Calculated properties

* Mg2FeH6 (Fm-3m): DFT (LDA) median energy of optical excitations 7.303 eV